{"compound": "ScAl3Ge2Se2", "space_group": "I4/mmm", "method": "DFT (PBEsol)", "mean density of states in a window of roughly ±0.4 eV centred on EF [states/eV per atom]": 0.307, "Hill-averaged shear modulus GH [GPa]": 31.08, "isotropic Young's modulus in the Voigt–Reuss–Hill (VRH) scheme [GPa]": 82.00, "excess enthalpy over a mechanical mixture of P4/mmm Sc2GeSe and P4/mmm Al2GeSe [meV/atom]": 91.71, "Poisson's ratio (Hill)": 0.319, "longitudinal sound speed in the polycrystalline material [km s⁻¹]": 5.052}
{"compound": "GaIrS", "space_group": "Pmn21, #31", "system": "neutral Ga monovacancy (V(Ga)), 24-atom host supercell", "method": "DFT (r2SCAN)", "maximum atomic displacement in the host lattice [Å]": 0.152}
{"compound": "W2B2C", "space_group": "Imm2, #44", "method": "DFT (r2SCAN)", "atomic volume [A^3/atom]": 9.6}
{"compound": "V2Mn3CoSi2", "space_group": "R3m", "system": "neutral Mn vacancy (site 1 of 3), 32-atom cell, from the pure elements", "method": "DFT (PBEsol)", "ΔEf [eV]": 1.65}
{"compound": "(110)-oriented GaPdZr2 surface", "space_group": "P4/mmm, #123", "system": "film thickness 8.5 Å", "method": "DFT (PBEsol)", "mean density of states in a window of roughly ±0.2 eV centred on EF [states/eV per atom]": 1.061}
{"compound": "(100)-oriented ordered In0.8Ga0.2As0.4Sb0.6 surface", "space_group": "I-4m2, #119", "system": "film thickness 4.4 Å", "method": "DFT (PBEsol)", "calculated smallest valence-to-conduction band gap at the same k-point [eV]": 0.380}
{"compound": "(100)-oriented Pt2Co surface", "space_group": "I4/mmm, #139", "system": "film thickness 6.7 Å", "method": "r2SCAN+rVV10", "net magnetization [Bohr magnetons per atom]": 1.01}
{"compound": "Cu2MnSiS4", "space_group": "I-42m", "system": "(100) surface, 7.9 Å film", "method": "PBEsol+DMFT", "maximum long-time d-shell magnetic moment in the paramagnetic phase [μ_B]": 4.653, "maximum instantaneous local moment of a d shell [μ_B]": 4.691}
{"compound": "α-MnMoO4", "space_group": "C2/m", "system": "Al substituting for Mn (site 2 of 2), 25% Al", "method": "PBEsol+U", "remark": "not the ground state", "total spin magnetic moment of the cell [μ_B]": 16, "largest local spin magnetic moment μ_spin [μ_B]": 4.606}
{"compound": "Ag3PdNi4", "space_group": "Fmmm, #69", "method": "DFT (PBEsol)", "average distance d_avg from Ni to the 12 nearest atoms [Å]": 2.655}
{"compound": "(110)-oriented V2Ti2ZrN5 surface", "space_group": "I4/mmm, #139", "system": "film thickness 8.5 Å", "method": "vdW-DF-cx", "remark": "doubtful: it includes the strain energy of another functional's geometry", "surface energy γ [J m-2]": 1.56}
{"compound": "Sn3AuBa2", "space_group": "Fmmm, #69", "method": "DFT (r2SCAN)", "mean density of states in a window of roughly ±0.4 eV centred on EF [states/eV per atom]": 0.340}